Within rev-vdW-DF2, adsorbed SiHCl3 on CoSi(100) (mixed Co/Si termination, CO precoverage 3.4 nm⁻²) (supercell area of 1.17 nm²) (remark: an adsorbed state may be short-lived) is found to have a d_min(Si–Co), adsorbate Si to surface Co of 2.23 Å, a d_min(H–Co), adsorbate H to surface Co of 1.50 Å, a largest Cl-Si bond length inside the adsorbate of 2.12 Å and a Si-H bond length of the adsorbed species of 1.90 Å.
Within r²SCAN ΔSCF on r²SCAN+rVV10 geometries, a Ni atom (in C8H18N2Ni; bonded to H and 2 N, and to 2 Si of the surface) of the adsorbed product of the step Si-H* + Ni(iPr-amd)2 → Si-Ni(iPr-amd)* + HiPr-amd (iPr-amd = N,N'-diisopropylacetamidinato) on Si(100)-(2×1), with one H on each dimer atom (coverage 0.85 per nm²) (remark: its lab check passed, but had no case like this; its calibration, in a metal, may not carry over; the product may have lower forms; less sure for a transition metal in a compound) is found to have a Ni 2p3/2 binding energy (referenced to the vacuum level of the adsorbate-free surface, calibrated to one measured line) of 857.81 eV.
An O atom (bonded to 3 In; 2.83 Å from the defect) at interstitial H (charge +1; as a hydroxyl; nearest metals Ga at 2.5 Å, In at 2.7 Å, Ga at 2.9 Å, In at 3.1 Å and Zn at 3.1 Å) in amorphous InGaZnO4 (cooled at 3 K/ps) was studied in r²SCAN (remark: not checked against measurements; a learned potential made the glass; without the cell's charged background, about 0.2 eV higher per unit of positive charge; with the core hole its sign may differ), where its initial-state O 1s core-level binding energy shift relative to the O average in the defect-free film equals -0.48 eV and its initial-state O 1s core-level binding energy shift relative to the same atom in the defect-free structure equals 0.07 eV.
Within GGA-PBEsol, Ni3Sn4 in C2/m (Ni3Sn4-type structure, axes b < c < a, β = 105°, in tension along [100], other stresses relaxed) (remark: the same calculation in r2SCAN missed its lab check) is found to have an ideal tensile strength σ_ideal at the first Cauchy stress maximum of 12.1 GPa.
Within PBEsol ΔSCF on r²SCAN+rVV10 geometries, an F atom (bonded to C, and to Al of the surface; F-C 1.43 Å, F-surface Al 1.97 Å) of intact adsorbed hexafluoroacetylacetone (enol) on clean (10-10) surface of AlN (coverage 1.08 × 10¹⁴ cm⁻²) (remark: not checked against measurements; at best metastable, as a reacted form is lower) is found to have a core-level F 1s binding-energy shift relative to F bonded to C in gaseous Hhfac, a mean over 3 such atoms of -0.67 eV.
Within r²SCAN-D4/SMD//B3LYP-D4 with 12 explicit outer waters, C3H4N2 binding to [Ni(C3H4N2)2(H2O)4]²⁺ in water (giving [Ni(C3H4N2)3(H2O)3]²⁺ + H2O) (ligand, in any protonation state: imidazole) (remark: the same calculation in ωB97M-V/SMD missed its lab check; the method's mean absolute error on like measurements is 2.9 log units) is found to have a log10 of the complex formation constant at 25 °C of 2.3.
A H interstitial defect complexed with an As monovacancy in GaAs (charge 0, Cs symmetry, local vibrational mode: the highest of 3, mainly a stretch of Ga-H) was studied in RPBE at r²SCAN's lattice (remark: the cell may be too small), where its harmonic frequency calculated in the 64-atom host supercell with one k-point equals 1797 cm^-1.
Within HSE06 ΔSCF, a Zr atom (bonded to 6 O at 2.03 to 2.31 Å; 2.5 Å from the defect's centre; 4.1 Å into the amorphous ZrO2 from the interface) at an O vacancy (charge +1; spin moment 1 μB; 5.6 Å into the amorphous ZrO2 from the interface) in a stack of amorphous ZrO2 on amorphous Al2O3 (remark: atoms' shifts narrowly missed their lab check; one small model of the interface; the mean of any spin-split line; includes a wider rearrangement of the stack) is found to have a change in the same atom's Zr 3d binding energy on introducing the defect of -1.43 eV.
A Cl atom (bonded to Ge of the surface) of reacted SiH3Cl (split into SiH3 (on Ge) and Cl (on Ge)) on bare Ge(100) slab with p(2×2) dimer buckling (coverage 0.78 × 10¹⁴ cm⁻²) was studied in r²SCAN ΔSCF on r²SCAN+rVV10 geometries (remark: its lab check passed, but had no case like this; other products may be lower), where its Cl 2p3/2 binding energy (referenced to the vacuum level of the adsorbate-free surface, calibrated to one measured line) equals 203.09 eV.
A P interstitial defect in cubic ordered ZnSe0.25S0.75 in P-43m, #215 (atomically ordered alloy) was studied in r²SCAN with HSE06 band edges (remark: a lower state may be missing; an unsure finite-size correction; a charge may not be stable; the host's gap may be too narrow), where its charge-state transition level (+2/+3) referenced to the VBM equals 0.39 eV and its charge-state transition level (+2/+3) under the CBM equals 2.64 eV.
Within r²SCAN+rVV10, the band of the C-H stretch of CH3 bonded to N (the lower in wavenumber of 2 such; 2 modes per cell) at the reacting site after the step SiMe3(NMe2) → SiMe3* + NMe2* on bare (111)-oriented Rh (1.0 nm² surface cell) (remark: not checked against measurements; the product may have lower forms) is found to have an IR intensity per cell with the field normal to the surface of 1.7 km/mol.
Within RPBE, vacancy-assisted diffusion of substitutional Cr on Ta sites in θ-TaN (path: the lowest for long-range travel within one plane) (remark: not checked against measurements) is found to have an activation barrier for hopping of 3.13 eV, a ΔVm (> 0 if the migration barrier rises under compression) of 3.4 Å^3, a ∂Em/∂ε_biax in the (001) plane, tensile strain positive of -129 meV/%, a min. dE_m/dε over orientations (uniaxial stress ∥ [100], tensile ε > 0) of -102 meV/% and a largest (most positive) strain coefficient of the migration energy among orientations, under uniaxial tension along [100] of 66 meV/%.
Within PBEsol (partly with r²SCAN force constants) + T-matrix and Boltzmann transport, Zr on Al's site in α-Al2O3 in R-3c (neutral, 1 unpaired electron, 1e20 defects/cm³, averaged over directions) (remark: the same calculation in r2SCAN missed its lab check; leaves out scattering by the defect's spin or reorientation; sensitive to a small gap between the defect's levels) is found to have a suppression of the phonon thermal conductivity at 300 K of 31 % and a thermal resistivity increment ΔW (300 K) of 12 m K/kW.
Within r²SCAN, tetragonal Pt2Si in I4/mmm, #139 (under uniaxial tension along [100], all other stress components relaxed) is found to have a [010] lateral strain at a longitudinal tensile strain of 1% of -0.6 %, a [010] lateral strain at a longitudinal tensile strain of 2.5% of -1.4 %, a [010] lateral strain at a longitudinal tensile strain of 5% of -2.9 %, a [010] lateral strain at a longitudinal tensile strain of 7.5% of -4.1 %, a [010] lateral strain at a longitudinal tensile strain of 8.8% of -4.7 % and a [010] lateral strain at a longitudinal tensile strain of 9.4% of -5.0 %.
Si3H8* → SiH3SiH2* + SiH3* on acac-precovered (1.9 nm⁻²) Ni/Si-terminated NiSi(111) (1.54 nm² cell, acac: acetylacetonate) was studied in rev-vdW-DF2 (remark: this method missed its lab check on clean surfaces' barriers; the surface itself rearranges; only an estimate, as no saddle converged; the clean surface's cell may differ in width), where its change in transition-state energy from the clean surface, with both energies relative to the gas equals 0.27 eV.
Within ωB97X-D3(BJ), the transition state for gas-phase oxidative addition of N2H4 to Pt(CH3)2(CO) to give Pt(CH3)2(NH2)2(CO) (singlet reaction channel) (remark: spin-contaminated) is found to have an absolute frequency of the imaginary mode of 742 cm^-1, a Hirshfeld charge of the first reactant fragment of -0.01 e and a magnitude of the summed atomic spin populations of the first reactant of 0.36.
a germanium monovacancy near the interface of Al2O3 with the (001) face of germanium (0.6 Å into the Ge from interface 1, the upper (001) face of Ge against Al2O3, at a site bonded to 2 Ge + 2 O) was studied in HSE (remark: one site in one model; one charge is only metastable; the defect moves or rebonds away from this site; includes a wider rearrangement of the stack; its rebonding leaves an atom further out short of a bond; not converged with the cell's size; this method missed its lab check; includes rebonding), where its vertical trap level ET − EV(Ge) for charge -3 → -2 equals 0.77 eV and its ΔQ between the relaxed geometries of charge states -2 and -3 equals 9.2 amu^½ Å.
Pb on Mg's site in MgO in Fm-3m (net spin 0 μB at charge +2 and 1 μB at charge +1) was studied in r²SCAN (remark: such values missed their lab check), where its energy released on relaxing charge state +2 from the equilibrium geometry of charge state +1 to its own equals 1.30 eV, its Huang–Rhys factor in charge state +2, starting from the geometry of charge state +1 equals 16, its energy of the effective phonon mode at charge +2, 1D configuration coordinate for the +2/+1 transition equals 78 meV, its energy released on relaxing charge state +1 from the equilibrium geometry of charge state +2 to its own equals 1.41 eV, its Huang–Rhys factor in charge state +1, starting from the geometry of charge state +2 equals 17 and its energy of the effective phonon mode at charge +1, 1D configuration coordinate for the +2/+1 transition equals 79 meV.
An O atom (bonded to 1 Ga and 3 Zn; 3.08 Å from the defect) at an O vacancy holding one H (charge +1; as H on metal; the missing O was bonded to 4 Zn; nearest metals Zn at 1.9 Å, Zn at 2.0 Å, Zn at 2.0 Å, Zn at 2.4 Å and Zn at 3.1 Å) in a-GaZnO (Ga:Zn = 1:5) was studied in HSE06 on r²SCAN geometries (remark: such values missed their lab check; a learned potential made the glass), where its ¹⁷O quadrupolar coupling constant C_Q equals 5.58 MHz.
Within transition-state theory on HSE06-D3(BJ)//r²SCAN+rVV10, the reaction O-SiH3* + MeNH2 → O-SiH2(NHMe)* + H2 (co-reactant's ligand exchange; following O-H* + SiH3(NiPr2) → O-SiH3* + HNiPr2; the grafted Si is bonded to one O of the surface) on (101)-oriented alpha-cristobalite SiO2 with a silanol number of 4.9 OH/nm2 (all single silanols) (cell area 1.63 nm²) (remark: r2SCAN+rVV10 missed its lab check on barriers; a higher saddle may lie on the way) is found to have a log10 of the number of barrier crossings per second per free site from the gas at 1 Torr and 100 °C of -6.3, a log10 of the number of barrier crossings per second per free site from the gas at 1 Torr and 200 °C of -5.1, a log10 of the number of barrier crossings per second per free site from the gas at 1 Torr and 300 °C of -4.4, a log10 of the number of barrier crossings per second per free site from the gas at 1 Torr and 400 °C of -3.8, a log10(k/s⁻¹) from the adsorbed state at 100 °C of -6.1 and a log10(k/s⁻¹) from the adsorbed state at 200 °C of -2.7.
Within r²SCAN, an O atom (bonded to 2 Ga and 1 Zn; 3.58 Å from the defect) at an O vacancy (charge 0; the missing O was bonded to 2 In and 1 Ga; nearest metals In at 1.3 Å, In at 1.8 Å, Ga at 2.9 Å, Zn at 3.3 Å and Zn at 3.5 Å) in amorphous In-Ga-Zn-O (In:Ga:Zn = 1:3:2) (remark: such values missed their lab check; a learned potential made the glass) is found to have a ¹⁷O quadrupolar coupling constant C_Q of 5.33 MHz and a quadrupole asymmetry parameter η of 0.72.
Within ωB97M-V/C-PCM//B3LYP-D4, aqueous Sc-N scission with HF2⁻ as the etching species (Sc(OH)F(H2O)-NHSc(OH)2(H2O) cluster for ScN) (3 extra explicit H2O, [etchant] = 1 M, incoming ligand coordinates to the metal first) (remark: this method missed its lab check; includes the metal's uptake of water; the metal may hold too few waters; forms with a further bridge, which can be much lower, were left out) is found to have a Gibbs free energy change from the separated reactants to the product complex at 25 °C of -248.3 kJ/mol.
Diffusion of interstitial He in tetragonal WSi2 in I4/mmm, #139 (He in 1-fold W coordination at the rate-determining saddle point for three-dimensional diffusion) was studied in r²SCAN, where its q_Bader(He) equals -0.17 e and its V_Bader(He) equals 3.1 Å^3.
Within r²SCAN+rVV10, the band of the Mo-O stretch of OH bonded to three Mo (one mode per cell) at the reacting site after the step H2O → OH* + H* (H2O dissociates at a bond to H) on O/Mo(110) (2×1), 0.5 ML in threefold hollow sites (1.1 nm² surface cell) (remark: such values missed their lab check in r2SCAN+rVV10; the product may have lower forms) is found to have a band position (harmonic approximation) of 337 cm^-1 and a harmonic frequency with H replaced by D of 312 cm^-1.
Within optB88-vdW//rev-vdW-DF2, atomic Cl adsorbed on Ni-terminated δ-Ni2Si(100) (axes b < a < c) precovered with 13.4 Si per nm² (1.05 nm² cell) (remark: the same calculation in rev-vdW-DF2 missed its lab check on clean surfaces; the surface itself rearranges) is found to have an adsorption energy E_ads (negative = bound) of -3.82 eV and a shift in adsorption energy vs. the clean surface (positive if weaker) of -0.31 eV.
Diffusion of interstitial P in cubic AlMo3 in Pm-3n, #223 was studied in PBEsol on rescaled r²SCAN geometries (remark: not checked against measurements), where its classical energy barrier to three-dimensional migration (no ZPE) equals 0.20 eV and its 3D diffusion barrier with r2SCAN zero-point correction equals 0.18 eV.
An O atom (bonded to 2 In and 2 Zn at 1.93 to 2.49 Å) in a-InZnO (In:Zn = 5:1) (melt-quench model no. 7, without defects) was studied in HSE06 on r²SCAN geometries (remark: such values missed their lab check; a learned potential made the glass), where its ¹⁷O quadrupolar coupling constant C_Q equals -3.02 MHz.
A Si atom (bonded to 3 Si at 2.35 to 2.42 Å; 0.0 Å from the defect's centre; 0.4 Å into the Si from the Si/SiO2 interface at the channel's lower face) at a Si dangling bond (backed by three Si) (charge -1; 0.4 Å into the Si from the Si/SiO2 interface at the channel's lower face) in a stack of ZrO2/SiO2 on Si(001) was studied in r²SCAN ΔSCF on HSE06 geometries (remark: atoms' shifts narrowly missed their lab check; one small model of the interface; the frozen core made Si's shifts 12% too large in test molecules), where its change in the same atom's Si 2p binding energy on introducing the defect equals -1.42 eV.
Within BEEF-vdW on rev-vdW-DF2 geometries, an ordered monolayer of the phosphonic acid C12H27O3P (R-PO(OH)2 → RPO3H* + H*, R = dodecyl, H* on a surface anion) on bare tetragonal SrTiO3(001), SrO-ended (molecules packed at 2.2 per nm², 2 to a cell) (remark: this kind of calculation missed its lab check; such changes were mostly too negative; protons moved, so the layer isn't quite the equation's product; includes a rearrangement of the surface) is found to have a ΔWF upon coating (vacuum-level offset, band bending not included) of 2.02 eV.
Cl on O's site next to F on O's site in monoclinic ZrO2 in P21/c (charge -1, spin 1/2, on the O site with 3 Zr at a mean 2.09 Å and the O site with 3 Zr at a mean 2.09 Å, about C1 symmetry, nucleus: Zr with 5 O at 2.11 to 2.27 Å, 1 F at 2.35 Å and 1 Cl at 2.41 Å, 4.52 Å from the atom with the most spin) was studied in r²SCAN on HSE06 geometries (remark: this charge is never the stable one), where its spin-up minus spin-down electron count in the atom's Voronoi cell equals -0.002 electrons.
the transition state for diffusion of S into the Si/Ti-terminated Ti5Si3(0001) surface (2.1 S atoms/nm², between its most stable site up to 2.15 Å deep and that 2.15 to 4.3 Å deep) was studied in rev-vdW-DF2, where its maximum host-atom displacement equals 0.39 Å and its energy cost of distorting the host lattice equals 1.45 eV.
Within HSE, an O vacancy plus H close to the interface between Al2O3 and the (0001) face of GaN (1.1 Å deep in a-Al2O3 on Ga-face GaN (0001), interface 1) (remark: one site in one model) is found to have a total spin magnetic moment (q = 0) of 1 Bohr magnetons, a shortest interatomic distance from the H atom to a bonded neighbour, Al, charge state 0 of 1.593 Å, an atomic charge of H in the intrinsic atomic orbital basis, charge state 0 of -0.22 e and a largest atomic Hirshfeld spin population, on Ga, charge state 0 of 0.42 Bohr magnetons.